Q: What does r2SCAN+U give for Sr16Cu7MnO28 (space group P1) (remark: the magnetic order is undecided)?
A: The maximum atomic magnetic moment μ_max is 2.59 μ_B, the volume magnetization μ_0M is 0.06 T and the energy of the lowest non-ferromagnetic order relative to the ferromagnetic state is 0.0 meV per magnetic atom.

Q: What does r²SCAN give for Pr2FeRuSi2 (space group P-4m2) (remark: 4f moments left out)?
A: The maximum atomic magnetic moment μ_max is 2.19 μ_B, the volume magnetization μ_0M is 0.00 T, the spin polarization ratio at the Fermi energy (absolute value) is 0.00 % and the energy of the lowest non-ferromagnetic order relative to the ferromagnetic state is -68 meV per magnetic atom.

Q: What does r2SCAN+rVV10 give for trigonal Sc₂C (space group P3̄m1)?
A: The maximum atomic magnetic moment μ_max is 0.10 μ_B, the volume magnetization μ_0M is 0.00 T, the spin polarization ratio at the Fermi energy (absolute value) is 0.00 % and the energy of the lowest non-ferromagnetic order relative to the ferromagnetic state is -27 meV per magnetic atom.

Task: estimate the r²SCAN result for triclinic La₁₇FeSn₆O₃₆ (space group P1) (remark: the magnetic order is undecided).
Answer: maximum atomic magnetic moment μ_max 3.64 μ_B, volume magnetization μ_0M 0.06 T and energy of the lowest non-ferromagnetic order relative to the ferromagnetic state 0.0 meV per magnetic atom

Q: What does r²SCAN give for tetragonal Hf₂MnCo₅B₂ (space group P4/mbm) (remark: the magnetic order is undecided)?
A: The maximum atomic magnetic moment μ_max is 3.50 μ_B, the volume magnetization μ_0M is 0.56 T, the spin polarization ratio at the Fermi energy (absolute value) is 56 % and the energy of the lowest non-ferromagnetic order relative to the ferromagnetic state is 3 meV per magnetic atom.

Task: estimate the r²SCAN result for hexagonal MnSb.
Answer: maximum atomic magnetic moment μ_max 3.88 μ_B, volume magnetization μ_0M 1.00 T, spin polarization ratio at the Fermi energy (absolute value) 4 % and energy of the lowest non-ferromagnetic order relative to the ferromagnetic state 80 meV per magnetic atom
When it is measured, the ordered moment is 3.3 μB (powder, for Mn, 293 K, form factor extrapolated to H = 0, neutron diffraction) and the saturation magnetisation is 0.892 T (hexagonal).

Task: estimate the r²SCAN result for cubic Zr₃SnN (space group Pm3̄m) (remark: the magnetic order is undecided).
Answer: maximum atomic magnetic moment μ_max 0.23 μ_B, volume magnetization μ_0M 0.24 T, spin polarization ratio at the Fermi energy (absolute value) 53 % and energy of the lowest non-ferromagnetic order relative to the ferromagnetic state 6 meV per magnetic atom

Task: estimate the r²SCAN result for Sr4MnPdO8 (space group Cmmm) (remark: the magnetic order is undecided).
Answer: maximum atomic magnetic moment μ_max 2.47 μ_B, volume magnetization μ_0M 0.20 T, spin polarization ratio at the Fermi energy (absolute value) 54 % and energy of the lowest non-ferromagnetic order relative to the ferromagnetic state 1 meV per magnetic atom

Task: estimate the r²SCAN result for orthorhombic Mn₃CuAl₄ (space group Pmmm).
Answer: maximum atomic magnetic moment μ_max 3.04 μ_B, volume magnetization μ_0M 0.00 T, spin polarization ratio at the Fermi energy (absolute value) 0.00 % and energy of the lowest non-ferromagnetic order relative to the ferromagnetic state -6 meV per magnetic atom

Q: What does HSEsol give for MoBe8Sn4Si3As16 (space group I-4)?
A: The maximum atomic magnetic moment μ_max is 1.35 μ_B and the volume magnetization μ_0M is 0.04 T.

Task: estimate the r2SCAN+rVV10 result for orthorhombic TiSCl (space group Pmmn).
Answer: maximum atomic magnetic moment μ_max 0.52 μ_B, volume magnetization μ_0M 0.00 T, spin polarization ratio at the Fermi energy (absolute value) 0.00 % and energy of the lowest non-ferromagnetic order relative to the ferromagnetic state -13 meV per magnetic atom

Task: estimate the r²SCAN result for monoclinic BiIn₇V₈O₂₈ (space group C2) (remark: the magnetic order is undecided).
Answer: maximum atomic magnetic moment μ_max 1.10 μ_B, volume magnetization μ_0M 0.16 T and energy of the lowest non-ferromagnetic order relative to the ferromagnetic state 0.0 meV per magnetic atom

Q: What does r2SCAN+U+rVV10 give for monoclinic GaMoO₃ (space group P2₁/m)?
A: The maximum atomic magnetic moment μ_max is 1.72 μ_B, the volume magnetization μ_0M is 0.00 T and the energy of the lowest non-ferromagnetic order relative to the ferromagnetic state is -75 meV per magnetic atom.

Q: What does r²SCAN give for tetragonal Zr₄MnCu (space group P4/mcc)?
A: The maximum atomic magnetic moment μ_max is 3.07 μ_B, the volume magnetization μ_0M is 0.00 T, the spin polarization ratio at the Fermi energy (absolute value) is 0.00 % and the energy of the lowest non-ferromagnetic order relative to the ferromagnetic state is -116 meV per magnetic atom.

Q: What does HSE06 give for triclinic Pb₇Ni₈NbI₈O₄₈ (space group P1) (remark: the magnetic order is undecided)?
A: The maximum atomic magnetic moment μ_max is 1.71 μ_B, the volume magnetization μ_0M is 0.06 T and the energy of the lowest non-ferromagnetic order relative to the ferromagnetic state is 0.0 meV per magnetic atom.

Task: estimate the r²SCAN result for Y8VNi7Bi8 (space group F-43m).
Answer: maximum atomic magnetic moment μ_max 3.01 μ_B, volume magnetization μ_0M 0.00 T and energy of the lowest non-ferromagnetic order relative to the ferromagnetic state -16 meV per magnetic atom

Task: estimate the r²SCAN result for tetragonal BaLa₂CoO₅ (space group P4/mbm).
Answer: maximum atomic magnetic moment μ_max 0.92 μ_B and volume magnetization μ_0M 0.09 T

Task: estimate the r²SCAN result for tetragonal Ti₂AuAl (space group I4/mmm).
Answer: maximum atomic magnetic moment μ_max 0.88 μ_B, volume magnetization μ_0M 0.40 T, spin polarization ratio at the Fermi energy (absolute value) 31 % and energy of the lowest non-ferromagnetic order relative to the ferromagnetic state 16 meV per magnetic atom

Task: estimate the r²SCAN result for triclinic Lu₁₇PtAl₆O₃₆ (space group P1) (remark: the magnetic order is undecided).
Answer: maximum atomic magnetic moment μ_max 0.49 μ_B, volume magnetization μ_0M 0.02 T and energy of the lowest non-ferromagnetic order relative to the ferromagnetic state 0.0 meV per magnetic atom

Q: What does r²SCAN give for tetragonal DyMg₂In₃ (space group P4/mmm) (remark: 4f moments left out)?
A: The maximum atomic magnetic moment μ_max is 0.21 μ_B, the volume magnetization μ_0M is 0.03 T, the spin polarization ratio at the Fermi energy (absolute value) is 12 % and the energy of the lowest non-ferromagnetic order relative to the ferromagnetic state is 9 meV per magnetic atom.

Q: What does r²SCAN give for ThCo2Ni3 (space group P6/mmm)?
A: The maximum atomic magnetic moment μ_max is 1.46 μ_B, the volume magnetization μ_0M is 0.50 T, the spin polarization ratio at the Fermi energy (absolute value) is 58 % and the energy of the lowest non-ferromagnetic order relative to the ferromagnetic state is 23 meV per magnetic atom.

Q: What does r2SCAN+U give for monoclinic LiMnSi₂O₆ (space group C2/c)?
A: The maximum atomic magnetic moment μ_max is 3.33 μ_B, the volume magnetization μ_0M is 0.00 T and the energy of the lowest non-ferromagnetic order relative to the ferromagnetic state is -1 meV per magnetic atom.

Task: estimate the r²SCAN result for L12 Co₃Pt.
Answer: maximum atomic magnetic moment μ_max 2.12 μ_B, volume magnetization μ_0M 1.52 T, spin polarization ratio at the Fermi energy (absolute value) 67 % and energy of the lowest non-ferromagnetic order relative to the ferromagnetic state 165 meV per magnetic atom
As measured, Co3Pt (phase not stated) has a saturation magnetisation of 1.382 T (chemically ordered).

Q: What does r2SCANh give for monoclinic Cu₈In₇RhSe₈S₈ (space group C2)?
A: The maximum atomic magnetic moment μ_max is 0.62 μ_B and the volume magnetization μ_0M is 0.02 T.